Task: estimate the r2SCAN on r2SCAN+rVV10 geometries result for one Ar atom in amorphous La2Si2O7 (at one cell's lowest site, centred 1.57 Å from the nearest atom of the undisturbed glass, closest contact Ar to O 3.03 Å) (remark: not checked against measurements; a learned potential made the glass; bonds of the glass change).
Answer: insertion energy (from the gas phase, negative when bound) 0.83 eV

Task: estimate the DFT (r2SCAN) result for an interstitial tungsten impurity in amorphous hydrogenated carbon (a-C:H, 36% H) (charge state +2, E_F at midgap, averaged over the lowest-energy site of each cell) (remark: not checked against measurements; the glass is a bond-switching model; an electronic state is unsure; the glass settled further in some cells).
Answer: formation energy in the W-rich limit (bulk W reference) 6.44 eV and dissolution energy with respect to a free W atom -1.48 eV

Q: What does PBEsol on r2SCAN geometries give for Mg on Ta's site in Ta5N6 [P63/mcm] (the lowest of the inequivalent sites) (remark: not checked against measurements)?
A: The solution energy of Mg relative to bulk Mg and bulk Ta is -0.86 eV.

Task: estimate the r2SCAN+rVV10 on rescaled r2SCAN geometries result for boron trapped by the carbon vacancy in Ti2CN [I41/amd] (B coordination: 6 Ti, incl. E_f(V_C) vs. elemental C, B source: B2H6, H2 released) (remark: not checked against measurements).
Answer: energy of solution ΔE_sol (ZPE not included) 1.07 eV and ΔE_sol (with r2SCAN ZPE correction) 0.75 eV

Task: estimate the RPBE on r2SCAN geometries result for an In_Nb center in NbN [P-6m2] (remark: not checked against measurements).
Answer: solution energy of In relative to bulk In and bulk Nb 5.01 eV

Q: What does PBEsol on rescaled r2SCAN geometries give for iodine trapped by the nitrogen vacancy in TaN [P-62m] (I coordinated by 5 Ta and 6 N, vacancy formation energy included, I from HI releasing H2, removed N referenced to elemental N) (remark: not checked against measurements; the small cell strains the trapped impurity, raising its energy)?
A: The energy of solution ΔE_sol (ZPE not included) is 12.37 eV and the ΔE_sol (with r2SCAN ZPE correction) is 12.40 eV.

Q: What does optB86b-vdW on r2SCAN geometries give for a Rh_Ti center in RuTi [Pm-3m] (chemical potentials bounded by the elemental phases or spontaneous vacancy formation, competing compounds not considered) (remark: not checked against measurements)?
A: The solution energy of Rh under Ru-rich conditions, relative to bulk Rh is 0.87 eV and the solution energy of Rh under Ti-rich conditions, relative to bulk Rh is 2.40 eV.

Task: estimate the DD-PBE0 on r2SCAN geometries result for an extra Mo atom in organosilicate glass (SiCOH), CH2 bridge fraction 25% (in the 0 charge state, mean over the most stable site of each cell) (remark: not checked against measurements; the glass is a bond-switching model; this method may prefer other sites).
Answer: dissolution energy with respect to a free Mo atom -0.34 eV

Q: What does PBEsol on r2SCAN geometries give for an Y atom dissolved interstitially in amorphous Si3N4 (charge state +3, E_F at midgap, averaged over the lowest-energy site of each cell) (remark: not checked against measurements; a learned potential made the glass; the guest binds to a flaw of the glass in some cells; the glass settled further in some cells)?
A: The formation energy in the Y-rich limit (bulk Y reference) is -0.43 eV.

Q: What does HSE06 on r2SCAN geometries give for an Ni atom dissolved interstitially in amorphous LaAlO3 (charge state +3, E_F at midgap, averaged over the lowest-energy site of each cell) (remark: not checked against measurements; a learned potential made the glass)?
A: The dissolution energy with respect to a free Ni atom is -1.17 eV.

Q: What does PBE0-D3(BJ) on r2SCAN+rVV10 geometries give for one Cl2 molecule in amorphous GeS2 (at one cell's lowest site, centred 2.84 Å from the nearest atom of the undisturbed glass, closest contact Cl to S 2.61 Å) (remark: not checked against measurements; a learned potential made the glass; for the intact gas, which may also react with the glass)?
A: The insertion energy (from the gas phase, negative when bound) is -0.40 eV.

Q: What does r2SCAN+rVV10 on rescaled r2SCAN geometries give for S trapped at a vacancy in Al [Fm-3m] (S next to 9 Al, including the vacancy's formation, S taken from H2S with release of H2) (remark: not checked against measurements)?
A: The energy of solution ΔE_sol (ZPE not included) is 0.84 eV and the ΔE_sol (with r2SCAN ZPE correction) is 0.73 eV.

Task: estimate the PBEsol on r2SCAN geometries result for an Pd atom dissolved interstitially in amorphous TiSi (inserted into the largest voids, then relaxed, average over sites) (remark: not checked against measurements; a learned potential made the glass).
Answer: formation energy in the Pd-rich limit (bulk Pd reference) -0.72 eV

Task: estimate the r2SCAN on r2SCAN+rVV10 geometries result for one Ar atom in CaMgSi2O6 glass (guest in the most stable position of one cell, its centre 2.59 Å from the nearest atom of the empty glass, nearest guest–host pair Ar–O at 2.83 Å) (remark: not checked against measurements; a learned potential made the glass).
Answer: insertion energy (from the gas phase, negative when bound) 0.55 eV

Q: What does RPBE on r2SCAN geometries give for a Fe_Ti center in Ti2N [P42/mnm] (chemical potentials bounded by the elemental phases or spontaneous vacancy formation, competing compounds not considered) (remark: not checked against measurements)?
A: The solution energy of Fe under Ti-rich conditions, relative to bulk Fe is 2.09 eV and the solution energy of Fe under N-rich conditions, relative to bulk Fe is 0.31 eV.

Q: What does r2SCAN+rVV10 on r2SCAN geometries give for an Mg atom dissolved interstitially in amorphous HfO2 (charge state +2, E_F at midgap, averaged over the lowest-energy site of each cell) (remark: not checked against measurements; a learned potential made the glass; the glass settled further in some cells)?
A: The formation energy in the Mg-rich limit (bulk Mg reference) is -2.97 eV and the dissolution energy with respect to a free Mg atom is -4.78 eV.

Task: estimate the DFT (r2SCAN) result for boron trapped by the scandium vacancy in ScAl [Pm-3m] (B coordinated by 4 Al and 3 Sc, vacancy formation energy included, B from B2H6 releasing H2, removed Sc referenced to elemental Sc) (remark: not checked against measurements; a site further from the vacancy may bind it more).
Answer: energy of solution ΔE_sol (ZPE not included) 2.79 eV and ZPE-corrected solution energy 2.41 eV

Task: estimate the r2SCAN on r2SCAN+rVV10 geometries result for one Ne atom in Sc2O3 glass (guest in the most stable position of one cell, its centre 2.21 Å from the nearest atom of the empty glass, nearest guest–host pair Ne–Sc at 2.28 Å) (remark: not checked against measurements; a learned potential made the glass).
Answer: insertion energy (from the gas phase, negative when bound) 1.21 eV

Q: What does optB86b-vdW on r2SCAN geometries give for a Sb_Ti center in TiSi2 [Fddd] (remark: not checked against measurements)?
A: The solution energy of Sb relative to bulk Sb and bulk Ti is 5.19 eV.

Task: estimate the RPBE on r2SCAN geometries result for Cd on Al's site in OsAl [Pm-3m] (remark: not checked against measurements).
Answer: solution energy of Cd relative to bulk Cd and bulk Al 3.39 eV

Task: estimate the RPBE on r2SCAN geometries result for a Ga_Si center in Ti5Si3 [P63/mcm] (remark: not checked against measurements).
Answer: solution energy of Ga relative to bulk Ga and bulk Si 0.89 eV

Task: estimate the PBEsol on rescaled r2SCAN geometries result for B trapped at a vacancy of N in WN [Pm-3m] (B next to 6 W, including the vacancy's formation, B taken from B2H6 with release of H2, removed N referred to the pure element) (remark: not checked against measurements; a site further from the vacancy may bind it more).
Answer: energy of solution ΔE_sol (ZPE not included) 3.06 eV and ΔE_sol (with r2SCAN ZPE correction) 2.77 eV

Task: estimate the optB86b-vdW on r2SCAN geometries result for an Al_Rh center in RhSi [Pnma] (remark: not checked against measurements).
Answer: solution energy of Al relative to bulk Al and bulk Rh 1.59 eV

Task: estimate the DFT (r2SCAN) result for Cd on B's site in ZrB2 [P6/mmm] (rich limits set by the pure elements or spontaneous vacancies, ignoring other compounds) (remark: not checked against measurements; may not be converged with the cell's size).
Answer: solution energy of Cd under Zr-rich conditions, relative to bulk Cd 4.74 eV and solution energy of Cd under B-rich conditions, relative to bulk Cd 6.34 eV

Task: estimate the PBEsol on r2SCAN geometries result for a Cr_Ru center in Ru2Al3 [I4/mmm] (remark: not checked against measurements).
Answer: solution energy of Cr relative to bulk Cr and bulk Ru 1.57 eV

Q: What does PBEsol on r2SCAN geometries give for an Sn atom dissolved interstitially in amorphous Ni60Nb40 (inserted into the largest voids, then relaxed, average over sites) (remark: not checked against measurements; a learned potential made the glass)?
A: The formation energy in the Sn-rich limit (bulk Sn reference) is 0.47 eV.

Q: What does DFT (r2SCAN) give for a Be_Ta center in Ta4N5 [I4/m] (chemical potentials bounded by the elemental phases or spontaneous vacancy formation, competing compounds not considered) (remark: not checked against measurements)?
A: The solution energy of Be under Ta-rich conditions, relative to bulk Be is 1.17 eV and the solution energy of Be under N-rich conditions, relative to bulk Be is -0.79 eV.

Q: What does PBEsol on rescaled r2SCAN geometries give for boron trapped by the tungsten vacancy in WC [P-6m2] (B adjacent to 2 C, counting the cost of creating the vacancy, α-rhombohedral boron as B source, pure W as sink for the removed atom) (remark: not checked against measurements)?
A: The energy of solution ΔE_sol (ZPE not included) is 5.63 eV.

Q: What does PBEsol on r2SCAN geometries give for an Ge atom dissolved interstitially in amorphous Si4O5N2 (charge state +2, E_F at midgap, averaged over the lowest-energy site of each cell) (remark: not checked against measurements; a learned potential made the glass)?
A: The formation energy in the Ge-rich limit (bulk Ge reference) is 2.61 eV and the dissolution energy with respect to a free Ge atom is -1.54 eV.

Task: estimate the optB86b-vdW on r2SCAN geometries result for a Sc_Ta center in Ta2AlC [P63/mmc] (remark: not checked against measurements).
Answer: solution energy of Sc relative to bulk Sc and bulk Ta -0.51 eV

Task: estimate the PBEsol on rescaled r2SCAN geometries result for interstitial S in TaC [Fm-3m] (most stable site, S takes a site of C and pushes that atom out, S next to 1 C and 6 Ta, host C displaced off the lattice sites, S taken from H2S with release of H2) (remark: not checked against measurements; the small cell strains the interstitial, raising its energy).
Answer: energy of solution ΔE_sol (ZPE not included) 7.20 eV and ΔE_sol (with r2SCAN ZPE correction) 7.14 eV

Task: estimate the DFT (r2SCAN) result for a Sb_Si center in WSi2 [I4/mmm] (remark: not checked against measurements; may not be converged with the cell's size).
Answer: solution energy of Sb relative to bulk Sb and bulk Si 2.76 eV